Calculated properties

When La3LuO6 (space group Cm) is calculated with MACE-MPA-0 (machine-learned potential), the formation energy from the elements is -3.61 eV per atom. When V6MoWMn8 (space group Fmmm) is calculated with PET-OMat-S (machine-learned potential), the formation energy from the elements is -0.21 eV per atom. When CoIr3Mo12 (space group Fm-3) is calculated with r2SCAN, the formation energy from the elements is -0.05 eV per atom. When Au6BiSb3Sn2 (space group Amm2) is calculated with r2SCAN, the formation energy from the elements is -0.05 eV per atom. We ran LDA on V2TiMoS8 (space group Pmm2) (remark: doubtful: it includes the strain energy of another functional's geometry) and found that its formation energy from the elements is -1.10 eV per atom. When Ba3Sr3Mg3ZnHg2N3 (space group Pmmm) is calculated with r2SCAN, the formation energy from the elements is -0.46 eV per atom. When Sc5SiS5 (space group C2/m) is calculated with MACE-MPA-0 (machine-learned potential), the formation energy from the elements is -1.69 eV per atom. We ran LAK on a two-dimensional crystal of I2La2Sn (space group P-3m1) (1 monolayer) (remark: doubtful: it includes the strain energy of another functional's geometry) and found that its formation energy from the elements is -1.45 eV per atom.